DFT results

With LAK + Boltzmann transport, we obtain for fluorite CoSi2(211) with a flat, clean surface (primitive surface cell) (remark: the same calculation in r2SCAN missed its lab check on pure metals) a fraction of drift momentum lost in surface scattering, 1 - p (0 if specular) of 0.461, a resistivity size-effect coefficient per surface, Δρ × t, thick-film limit, average over current directions of 8.37 μΩ cm nm, a thickness-normalized surface resistivity contribution, Δρ·t per surface, thick film, [01-1] current direction of 5.39 μΩ cm nm, a thickness-normalized surface resistivity contribution, Δρ·t per surface, thick film, [1-1-1] current direction of 11.32 μΩ cm nm, a diffuse scattering fraction 1 - p before relaxation (0 for specular scattering) of 0.507 and a resistivity size-effect coefficient per surface, Δρ × t, thick-film limit, diffuse limit (p = 0) of 18.16 μΩ cm nm.

With PBEsol with spin–orbit coupling + Boltzmann transport, we obtain for bcc W(100) with one adsorbed W atom per cell (slab cell with in-plane area A = 161 Å^2) (remark: the same calculation in r2SCAN missed its lab check; the bare face reconstructs in this cell) a fraction of drift momentum lost in surface scattering, 1 - p (0 if specular) of 0.645, a (ρ − ρ_bulk)·d per surface of a thick film of 13.04 μΩ cm nm, a diffuse scattering cross section per defect of 35.6 Å² and a defect contribution to resistivity times film thickness, relative to the clean surface and normalized to 1 defect/nm² of 7.20 μΩ cm nm.

With r2SCAN + Boltzmann transport, we obtain for the bare, flat (110) face of bcc molybdenum (slab cell with in-plane area A = 112 Å^2) (remark: this method missed its lab check) a fraction of drift momentum lost in surface scattering, 1 - p (0 if specular) of 0.106, a resistivity size-effect coefficient per surface, Δρ × t, thick-film limit, average over current directions of 1.12 μΩ cm nm, a thickness-normalized surface resistivity contribution, Δρ·t per surface, thick film, [001] current direction of 1.35 μΩ cm nm, a thickness-normalized surface resistivity contribution, Δρ·t per surface, thick film, [1-10] current direction of 0.88 μΩ cm nm, a diffuse scattering fraction 1 - p before relaxation (0 for specular scattering) of 0.112 and a resistivity size-effect coefficient per surface, Δρ × t, thick-film limit, diffuse limit (p = 0) of 10.54 μΩ cm nm.

With PBEsol + Boltzmann transport, we obtain for Si-terminated fluorite NiSi2(111) roughened by 0.5 monolayer of its own atoms on random lattice sites (mean of 2 samples, cut with its top layer 0.78 Å above the next (Ni) layer, 151 Å² surface cell) (remark: the same calculation in r2SCAN missed its lab check on pure metals) a fraction of drift momentum lost in surface scattering, 1 - p (0 if specular) of 0.720 and a (ρ − ρ_bulk)·d per surface of a thick film of 20.39 μΩ cm nm.